Relaxed structures from a DFT study of V on Si's site at the Si core of the Lomer edge dislocation in SiC (F-43m)

They can include metastable forms and reference structures, such as a clean host or a free molecule. Learned potentials proposed many of the starting structures, and made any amorphous part.

The defect in the dipole's cell (C280Si279V, net moment 1 μB), relaxed in r2SCAN:
560
Lattice="15.3561 -15.482 -1.5404 15.3562 15.482 1.5401 0 0 12.3218" pbc="T T T"
Si 15.312 -13.821 0
C 13.915 -12.653 0
C 16.967 -12.726 0
Si 15.746 -9.397 0
Si 18.826 -9.44 0
Si 12.737 -9.32 0
Si 9.729 -9.207 0
C 14.276 -8.265 0
C 17.312 -8.303 0
C 20.423 -8.338 -0.006
C 8.187 -8.195 0
C 11.27 -8.208 0
Si 6.649 -5.163 0
Si 9.726 -5.163 0
Si 12.735 -5.073 0
Si 15.732 -4.989 0
Si 18.819 -4.946 -0.001
Si 21.966 -4.877 0
Si 25.122 -4.877 0
C 8.187 -4.179 0
C 5.178 -4.06 0
C 11.197 -4.06 0
C 14.165 -3.908 0
C 17.214 -3.859 0
C 20.339 -3.789 0
C 26.748 -3.789 0
C 23.544 -3.69 0
Si 7.036 -1.042 -0.001
Si 9.339 -1.042 -0.001
Si 4.171 -0.683 -0.002
Si 12.203 -0.683 -0.002
Si 1.123 -0.584 0
Si 15.252 -0.584 0
Si 18.356 -0.515 0
Si 28.732 -0.515 0
Si 21.551 -0.364 0
Si 25.537 -0.364 0
C 15.066 -14.907 1.54
Si 14.072 -11.565 1.54
Si 17.118 -11.632 1.54
C 18.749 -10.56 1.54
C 15.661 -10.49 1.54
C 12.676 -10.374 1.54
Si 8.187 -7.184 1.54
Si 11.272 -7.187 1.54
Si 14.287 -7.196 1.54
Si 17.324 -7.191 1.54
Si 20.432 -7.197 1.54
Si 23.544 -7.203 1.54
C 6.64 -6.177 1.54
C 9.734 -6.177 1.54
C 12.778 -6.119 1.54
C 15.787 -6.082 1.54
C 18.864 -6.071 1.54
C 21.987 -6.031 1.54
Si 8.187 -3.177 1.54
Si 5.25 -3.018 1.54
Si 11.125 -3.018 1.54
Si 14.042 -2.824 1.54
Si 17.096 -2.758 1.54
Si 20.256 -2.665 1.54
Si 26.831 -2.665 1.54
Si 23.544 -2.535 1.54
C 6.771 -2.051 1.539
C 9.603 -2.051 1.539
C 3.927 -1.762 1.54
C 12.448 -1.762 1.54
C 15.465 -1.671 1.54
C 18.559 -1.611 1.54
C 28.528 -1.611 1.54
C 21.771 -1.479 1.54
C 25.316 -1.479 1.54
Si 6.224 1.414 1.536
Si 10.151 1.413 1.536
Si 3.045 1.595 1.541
Si 13.33 1.595 1.54
Si 16.419 1.661 1.54
Si 19.439 1.758 1.54
Si 27.648 1.758 1.54
Si 22.255 2.086 1.54
Si 24.832 2.086 1.54
C 8.187 2.311 1.522
C 4.78 2.652 1.541
C 11.594 2.652 1.541
C 14.764 2.756 1.541
C 17.816 2.829 1.54
C 20.701 3.048 1.54
C 26.386 3.048 1.54
C 23.544 3.323 1.54
Si 6.61 5.962 1.538
Si 9.765 5.962 1.538
Si 12.905 6.042 1.54
Si 15.985 6.085 1.541
Si 18.994 6.162 1.541
Si 22.002 6.274 1.54
C 8.187 7.117 1.539
C 11.308 7.144 1.534
C 14.419 7.179 1.54
C 17.455 7.217 1.54
C 20.461 7.274 1.54
Si 18.996 10.409 1.54
Si 12.912 10.536 1.54
Si 15.999 10.493 1.54
C 14.517 11.623 1.54
C 17.566 11.574 1.54
Si 15.312 -13.821 3.081
C 13.915 -12.653 3.081
C 16.967 -12.726 3.08
Si 15.746 -9.397 3.081
Si 18.826 -9.44 3.081
Si 12.737 -9.32 3.081
Si 9.729 -9.207 3.081
C 14.276 -8.265 3.081
C 17.312 -8.303 3.081
C 20.423 -8.338 3.087
C 8.187 -8.195 3.081
C 11.27 -8.208 3.081
Si 6.649 -5.162 3.081
Si 9.726 -5.162 3.081
Si 12.735 -5.073 3.081
Si 15.732 -4.989 3.081
Si 18.819 -4.946 3.081
Si 21.966 -4.877 3.081
Si 25.122 -4.877 3.081
C 8.187 -4.178 3.081
C 5.178 -4.06 3.081
C 11.197 -4.06 3.081
C 14.165 -3.908 3.081
C 17.214 -3.859 3.081
C 20.339 -3.789 3.081
C 26.748 -3.789 3.081
C 23.544 -3.69 3.081
Si 7.037 -1.044 3.081
Si 9.338 -1.044 3.081
Si 4.172 -0.683 3.081
Si 12.203 -0.683 3.081
Si 1.123 -0.584 3.081
Si 15.252 -0.584 3.081
Si 18.356 -0.516 3.081
Si 28.732 -0.515 3.081
Si 21.551 -0.364 3.081
Si 25.537 -0.364 3.081
C 5.888 0.365 3.081
C 10.487 0.364 3.081
C 2.796 0.512 3.081
C 13.578 0.512 3.081
C 16.665 0.575 3.081
C 19.762 0.673 3.081
C 27.326 0.673 3.081
C 22.725 1.069 3.081
C 24.362 1.069 3.081
V 8.188 3.577 3.081
Si 4.898 3.764 3.081
Si 11.477 3.764 3.081
Si 14.613 3.85 3.081
Si 17.659 3.917 3.081
Si 20.61 4.1 3.081
Si 26.478 4.1 3.081
Si 23.544 4.288 3.081
C 6.535 4.841 3.081
C 9.84 4.841 3.081
C 12.982 4.922 3.081
C 16.07 4.992 3.081
C 19.055 5.108 3.081
C 22.013 5.269 3.081
C 25.074 5.269 3.081
Si 11.299 8.285 3.081
Si 14.407 8.29 3.081
Si 17.444 8.286 3.081
Si 20.458 8.295 3.081
C 12.867 9.411 3.081
C 15.944 9.4 3.081
C 18.953 9.363 3.081
C 9.743 9.451 3.081
Si 14.635 12.724 3.081
Si 17.689 12.658 3.08
C 16.266 13.811 3.081
C 15.066 -14.907 4.621
Si 14.074 -11.565 4.621
Si 17.123 -11.632 4.62
C 18.761 -10.561 4.62
C 15.665 -10.49 4.621
C 12.677 -10.375 4.621
Si 8.187 -7.184 4.621
Si 11.273 -7.187 4.621
Si 14.287 -7.196 4.621
Si 17.325 -7.191 4.621
Si 20.431 -7.196 4.624
Si 23.544 -7.203 4.621
C 6.64 -6.177 4.621
C 9.734 -6.177 4.621
C 12.778 -6.119 4.621
C 15.787 -6.082 4.621
C 18.864 -6.07 4.623
C 21.988 -6.032 4.622
Si 8.187 -3.177 4.622
Si 5.25 -3.018 4.622
Si 11.125 -3.018 4.622
Si 14.042 -2.824 4.621
Si 17.096 -2.758 4.621
Si 20.256 -2.665 4.621
Si 26.831 -2.665 4.621
Si 23.544 -2.535 4.621
C 6.772 -2.051 4.622
C 9.603 -2.051 4.622
C 3.927 -1.762 4.622
C 12.448 -1.762 4.622
C 15.465 -1.671 4.621
C 18.559 -1.611 4.621
C 28.528 -1.611 4.621
C 21.771 -1.479 4.621
C 25.316 -1.479 4.621
Si 6.224 1.413 4.625
Si 10.151 1.413 4.625
Si 3.045 1.595 4.621
Si 13.329 1.595 4.621
Si 16.419 1.661 4.621
Si 19.439 1.758 4.621
Si 27.648 1.758 4.621
Si 22.255 2.086 4.621
Si 24.832 2.086 4.621
C 8.187 2.312 4.64
C 4.781 2.652 4.62
C 11.594 2.652 4.62
C 14.764 2.756 4.621
C 17.816 2.829 4.621
C 20.701 3.048 4.621
C 26.386 3.048 4.621
C 23.544 3.323 4.621
Si 6.61 5.962 4.624
Si 9.765 5.962 4.624
Si 12.905 6.042 4.621
Si 15.985 6.085 4.621
Si 18.994 6.162 4.621
Si 22.002 6.274 4.621
C 8.187 7.117 4.622
C 11.308 7.144 4.628
C 14.419 7.179 4.621
C 17.455 7.217 4.621
C 20.461 7.274 4.621
Si 18.996 10.409 4.621
Si 12.912 10.536 4.622
Si 15.999 10.493 4.621
C 14.517 11.623 4.621
C 17.566 11.574 4.621
Si 8.187 3.582 6.149
Si 15.313 -13.821 6.161
C 13.916 -12.652 6.161
C 16.968 -12.725 6.161
Si 15.748 -9.397 6.161
Si 18.829 -9.442 6.161
Si 12.738 -9.32 6.161
Si 9.729 -9.208 6.161
C 20.432 -8.352 6.161
C 14.277 -8.265 6.161
C 17.314 -8.305 6.161
C 8.187 -8.196 6.161
C 11.271 -8.208 6.161
Si 6.649 -5.163 6.162
Si 9.726 -5.163 6.161
Si 12.735 -5.073 6.161
Si 15.732 -4.989 6.161
Si 18.82 -4.945 6.162
Si 21.966 -4.877 6.162
Si 25.121 -4.877 6.162
C 8.187 -4.179 6.162
C 5.178 -4.06 6.162
C 11.197 -4.06 6.162
C 14.165 -3.908 6.162
C 17.214 -3.859 6.162
C 20.339 -3.789 6.162
C 26.748 -3.789 6.162
C 23.544 -3.69 6.162
Si 7.037 -1.042 6.162
Si 9.338 -1.042 6.163
Si 4.171 -0.683 6.164
Si 12.203 -0.683 6.164
Si 1.123 -0.584 6.161
Si 15.251 -0.584 6.161
Si 18.355 -0.515 6.161
Si 28.732 -0.515 6.161
Si 21.551 -0.364 6.161
Si 25.537 -0.364 6.161
C 5.883 0.364 6.166
C 10.492 0.364 6.166
C 2.796 0.512 6.161
C 13.579 0.513 6.161
C 16.665 0.575 6.161
C 19.762 0.673 6.161
C 27.326 0.673 6.161
C 22.725 1.069 6.161
C 24.362 1.069 6.161
Si 4.907 3.759 6.159
Si 11.468 3.759 6.159
Si 14.608 3.849 6.161
Si 17.658 3.917 6.161
Si 20.609 4.1 6.161
Si 26.478 4.1 6.161
Si 23.544 4.288 6.161
C 6.596 4.784 6.157
C 9.779 4.784 6.157
C 12.97 4.921 6.16
C 16.066 4.992 6.161
C 19.054 5.107 6.161
C 22.013 5.269 6.161
C 25.074 5.269 6.161
Si 11.3 8.286 6.164
Si 14.406 8.29 6.162
Si 17.444 8.286 6.161
Si 20.458 8.295 6.161
C 12.867 9.412 6.164
C 15.943 9.4 6.161
C 18.953 9.363 6.161
C 9.743 9.45 6.163
Si 14.635 12.724 6.162
Si 17.689 12.658 6.161
C 16.266 13.811 6.161
C 15.067 -14.906 7.701
Si 14.074 -11.564 7.701
Si 17.123 -11.632 7.701
C 18.761 -10.561 7.701
C 15.665 -10.49 7.701
C 12.678 -10.375 7.701
Si 8.187 -7.184 7.701
Si 11.273 -7.188 7.701
Si 14.288 -7.197 7.701
Si 17.326 -7.193 7.701
Si 20.435 -7.203 7.701
Si 23.544 -7.206 7.701
C 6.64 -6.178 7.701
C 9.735 -6.178 7.701
C 12.778 -6.119 7.701
C 15.789 -6.083 7.701
C 18.867 -6.074 7.701
C 21.988 -6.034 7.701
Si 8.187 -3.177 7.702
Si 5.25 -3.019 7.702
Si 11.125 -3.019 7.702
Si 14.043 -2.824 7.702
Si 17.096 -2.757 7.701
Si 20.256 -2.664 7.701
Si 26.831 -2.665 7.701
Si 23.544 -2.535 7.701
C 6.771 -2.052 7.702
C 9.604 -2.052 7.702
C 3.926 -1.763 7.703
C 12.448 -1.763 7.703
C 15.465 -1.671 7.701
C 18.559 -1.611 7.701
C 28.528 -1.611 7.701
C 21.771 -1.479 7.701
C 25.316 -1.479 7.701
Si 6.228 1.43 7.7
Si 10.147 1.43 7.7
Si 3.046 1.596 7.701
Si 13.329 1.596 7.701
Si 16.418 1.661 7.701
Si 19.439 1.758 7.701
Si 27.648 1.758 7.701
Si 22.255 2.086 7.701
Si 24.832 2.086 7.701
C 8.187 2.407 7.697
C 4.779 2.654 7.701
C 11.596 2.654 7.701
C 14.763 2.757 7.701
C 17.815 2.829 7.701
C 20.701 3.048 7.701
C 26.386 3.048 7.701
C 23.544 3.323 7.701
Si 6.622 5.947 7.701
Si 9.752 5.947 7.701
Si 12.902 6.039 7.701
Si 15.983 6.084 7.701
Si 18.993 6.162 7.701
Si 22.002 6.274 7.701
C 8.187 7.112 7.701
C 11.299 7.13 7.701
C 14.416 7.177 7.701
C 17.454 7.217 7.701
C 20.46 7.274 7.701
Si 18.996 10.409 7.702
Si 12.912 10.536 7.703
Si 15.999 10.493 7.702
C 14.517 11.623 7.702
C 17.566 11.574 7.702
Si 15.313 -13.821 9.242
C 13.916 -12.653 9.242
C 16.968 -12.725 9.242
Si 15.748 -9.397 9.242
Si 18.829 -9.443 9.242
Si 12.738 -9.32 9.242
Si 9.729 -9.208 9.242
C 20.432 -8.352 9.242
C 14.277 -8.265 9.242
C 17.314 -8.305 9.242
C 8.187 -8.196 9.242
C 11.271 -8.208 9.242
Si 6.649 -5.163 9.242
Si 9.726 -5.163 9.242
Si 12.736 -5.073 9.241
Si 15.733 -4.99 9.241
Si 18.82 -4.945 9.24
Si 21.966 -4.877 9.241
Si 25.121 -4.877 9.241
C 8.187 -4.179 9.242
C 5.177 -4.061 9.242
C 11.197 -4.061 9.242
C 14.166 -3.909 9.241
C 17.214 -3.859 9.241
C 20.339 -3.789 9.241
C 26.748 -3.789 9.241
C 23.544 -3.69 9.241
Si 7.037 -1.042 9.242
Si 9.338 -1.042 9.242
Si 4.175 -0.681 9.242
Si 12.2 -0.681 9.242
Si 1.124 -0.584 9.242
Si 15.251 -0.584 9.242
Si 18.355 -0.515 9.242
Si 28.732 -0.515 9.241
Si 21.55 -0.363 9.242
Si 25.537 -0.363 9.241
C 5.895 0.374 9.242
C 10.479 0.374 9.242
C 2.798 0.513 9.242
C 13.577 0.514 9.242
C 16.664 0.576 9.242
C 19.761 0.673 9.242
C 27.326 0.673 9.241
C 22.725 1.069 9.242
C 24.362 1.069 9.242
Si 8.187 3.581 9.242
Si 4.907 3.76 9.242
Si 11.468 3.76 9.242
Si 14.608 3.85 9.242
Si 17.657 3.917 9.242
Si 20.609 4.1 9.242
Si 26.479 4.1 9.241
Si 23.544 4.288 9.242
C 6.596 4.784 9.242
C 9.778 4.783 9.242
C 12.97 4.921 9.242
C 16.066 4.992 9.242
C 19.053 5.107 9.241
C 22.013 5.269 9.242
C 25.074 5.269 9.241
Si 11.296 8.279 9.242
Si 14.405 8.289 9.242
Si 17.443 8.285 9.242
Si 20.458 8.294 9.242
C 9.743 9.448 9.242
C 12.864 9.408 9.242
C 15.942 9.399 9.242
C 18.953 9.363 9.241
Si 14.635 12.725 9.242
Si 17.688 12.658 9.242
C 16.266 13.811 9.242
C 15.065 -14.907 10.782
Si 14.074 -11.565 10.782
Si 17.123 -11.632 10.782
C 18.761 -10.561 10.783
C 15.665 -10.49 10.782
C 12.677 -10.375 10.782
Si 8.187 -7.184 10.782
Si 11.273 -7.187 10.782
Si 14.287 -7.196 10.782
Si 17.325 -7.192 10.781
Si 20.431 -7.196 10.779
Si 23.544 -7.203 10.782
C 6.64 -6.178 10.782
C 9.734 -6.178 10.782
C 12.778 -6.119 10.782
C 15.788 -6.082 10.782
C 18.864 -6.07 10.779
C 21.988 -6.032 10.78
Si 8.187 -3.177 10.781
Si 5.25 -3.019 10.781
Si 11.125 -3.019 10.781
Si 14.043 -2.824 10.781
Si 17.096 -2.758 10.781
Si 20.256 -2.665 10.781
Si 26.831 -2.665 10.781
Si 23.544 -2.535 10.781
C 6.771 -2.052 10.781
C 9.604 -2.052 10.781
C 3.926 -1.763 10.78
C 12.448 -1.763 10.78
C 15.465 -1.671 10.782
C 18.559 -1.611 10.782
C 28.528 -1.611 10.781
C 21.771 -1.479 10.782
C 25.316 -1.479 10.782
Si 6.228 1.43 10.783
Si 10.147 1.43 10.783
Si 3.046 1.596 10.782
Si 13.329 1.596 10.782
Si 16.418 1.661 10.782
Si 19.439 1.758 10.782
Si 27.648 1.758 10.782
Si 22.255 2.086 10.782
Si 24.832 2.086 10.782
C 8.187 2.407 10.786
C 4.779 2.654 10.783
C 11.596 2.654 10.783
C 14.763 2.757 10.782
C 17.815 2.829 10.782
C 20.701 3.048 10.782
C 26.386 3.048 10.782
C 23.544 3.323 10.782
Si 6.622 5.946 10.783
Si 9.752 5.946 10.782
Si 12.902 6.039 10.782
Si 15.983 6.084 10.782
Si 18.993 6.162 10.782
Si 22.002 6.274 10.782
C 8.187 7.112 10.782
C 11.299 7.13 10.782
C 14.416 7.177 10.782
C 17.454 7.217 10.782
C 20.46 7.274 10.782
Si 18.995 10.409 10.782
Si 12.911 10.536 10.781
Si 15.998 10.492 10.782
C 14.516 11.623 10.781
C 17.565 11.573 10.782
C 5.882 0.364 12.317
C 10.492 0.363 12.317
C 2.795 0.512 12.322
C 13.579 0.512 12.322
C 16.666 0.575 12.322
C 19.762 0.673 12.322
C 27.326 0.673 12.322
C 22.725 1.069 12.322
C 24.362 1.069 12.322
Si 8.187 3.582 12.334
Si 4.907 3.759 12.324
Si 11.468 3.759 12.324
Si 14.608 3.85 12.323
Si 17.658 3.917 12.322
Si 20.609 4.1 12.322
Si 26.478 4.1 12.322
Si 23.544 4.288 12.322
C 6.596 4.784 12.326
C 9.779 4.784 12.326
C 12.97 4.921 12.323
C 16.066 4.992 12.322
C 19.053 5.107 12.322
C 22.013 5.269 12.322
C 25.074 5.269 12.322
Si 11.3 8.286 12.319
Si 14.406 8.29 12.322
Si 17.444 8.286 12.322
Si 20.458 8.295 12.322
C 12.867 9.412 12.32
C 15.943 9.399 12.322
C 18.953 9.363 12.322
C 9.743 9.45 12.321
Si 14.635 12.724 12.322
Si 17.688 12.658 12.321
C 16.266 13.811 12.322
